{"compound": "HfZrO4", "space_group": "Pc", "system": "Cu(Hf), polar orthorhombic phase, Hf and Zr in alternate (001) planes, charge 0, spin 3/2, about C1 symmetry, nucleus: Zr with 7 O at 2.03 to 2.29 Å, 3.62 Å from the atom with the most spin", "method": "r2SCAN on HSE06 geometries", "remark": "not checked against measurements; a lower, rearranged state exists; the sign means little, as η is near 1", "⁹¹Zr quadrupole coupling constant C_Q [MHz]": -20.4}
{"compound": "monoclinic ZrO2", "system": "H(i)-H(i) complex, charge -1, spin 1/2, about C1 symmetry, nucleus: Zr with 7 O at 2.08 to 2.26 Å, 3.24 Å from the atom with the most spin", "method": "PBEsol on HSE06 geometries", "remark": "not checked against measurements; this charge is never the stable one", "⁹¹Zr quadrupole coupling constant C_Q [MHz]": -14.1}
{"compound": "diamond cubic Si", "space_group": "Fd-3m", "system": "interstitial Zr, charge 0, spin 1, about C3v symmetry, nucleus: Zr with 10 Si at 2.48 to 2.83 Å, part of the defect and with the most spin", "method": "DFT-HSE06", "remark": "not checked against measurements; the ground state is unsure; not fully relaxed", "⁹¹Zr quadrupole coupling constant C_Q [MHz]": 9.41, "η": 0.00}
{"compound": "ZrSiO4", "space_group": "I41/amd", "system": "V(Zr), charge +1, spin 1/2, about C1 symmetry, nucleus: Zr with 8 O at 2.00 to 2.38 Å, 2.38 Å from the atom with the most spin", "method": "PBEsol on HSE06 geometries", "remark": "the state is in doubt; the sign means little, as η is near 1", "⁹¹Zr quadrupole coupling constant C_Q [MHz]": -37.2}